DFT results

| Crystal | Symmetry | Functional | Optical dielectric constant (real part, 633 nm) | ε″(633 nm) |
|---|---|---|---|---|
| Ca₃Ni₄Ge₄ | I4̄3m, No. 217 | DFT (r2SCAN) | -2.0 | 18 |
| YPtAg2 | I4/mmm | DFT (r2SCAN) | 9.6 | 17 |
| YZn₁₁Ge | C2/m, No. 12 | DFT (r2SCAN) | -11 | 40 |
| Sr₂Pt₉Al₁₆ | Immm, No. 71 | DFT (r2SCAN) | -6.9 | 13 |
| ordered In₀.₃Ga₀.₇ | C2/m, No. 12 | DFT (r2SCAN) | -46 | 21 |
| La₂Au₄Al₃Si | P4̄m2, No. 115 | DFT (r2SCAN) | 0.28 | 17 |
| YSc₂CuAl₃Ge₂ | Amm2, No. 38 | DFT (r2SCAN) | 1.8 | 25 |
| Pd₇SnP₂Te₂ | I4/mmm, No. 139 | DFT (r2SCAN) | -14 | 25 |
| Mg₂Pd₈Sb | C2/m, No. 12 | DFT (r2SCAN) | -7.2 | 18 |
| InSn3Se4 | P4/mmm | r²SCAN+rVV10 | 11 | 27 |
| CaPt₂In₂ | P2₁/m, No. 11 | DFT (r2SCAN) | -8.2 | 17 |
| Y₂CuAu₃Ga₄ | P4̄m2, No. 115 | DFT (r2SCAN) | -6.8 | 14 |
| BaCu2BiSb | P4/nmm | r²SCAN+rVV10 | 9.7 | 9.7 |
| AuSnIrS₃ | Cmcm, No. 63 | DFT (r2SCAN) | 14 | 9.5 |
| La₂Ni₄CuGe₃ | P4̄m2, No. 115 | DFT (r2SCAN) | -3.4 | 18 |
| Zr₂Ni₉Al | P4/mmm, No. 123 | DFT (r2SCAN) | -5.4 | 36 |